one helium atom introduced into the amorphous Ti37Al27C36 structure, in one cell, at the highest saddle of the easiest endless path, with nearby atoms Ti 1.80, Al 2.16, Al 2.36 Å away
functional: DFT-r2SCAN
remark: a learned potential made the glass; no mode is imaginary here, as the unstable one also moves the host
He vibrational frequency (frozen host, lowest of three modes): 303 cm⁻¹
partial-Hessian vibrational frequency (only the He atom displaced, middle of three modes): 443 cm⁻¹
vibrational frequency ν_max of He (highest of 3 modes, fixed host): 772 cm⁻¹